Simulation summary

am-HfO$_2$ with 6.7 F per nm² of surface, ligand transfer F* + BBr3 → Br* + BFBr2, which hands Br to a top Hf atom (originally bonded to 5 F and 1 O), simulation cell with a 1.19 nm² cross-section parallel to the surface
functional: ωB97M-V//r2SCAN+rVV10
remark: r2SCAN+rVV10 missed its lab check on barriers; a more strongly bound state lies off this path; no saddle was found; one patch of a glass that a learned potential made; the surface is metastable, as it has a lower form
maximum energy climb along the path through desorption, from any state to a later one: 0.99 eV

Ge(100)-(2×1), with one H on each dimer atom, reaction Ge-H* + Ti(OiPr)4 → Ge-OiPr* + TiH(OiPr)3 (ligand's swap with surface hydrogen), 1.28 nm² cell
functional: ωB97M-V//r2SCAN+rVV10
remark: not checked against measurements
overall barrier height, largest energy difference between any state and a later, higher one, counting desorption: 2.16 eV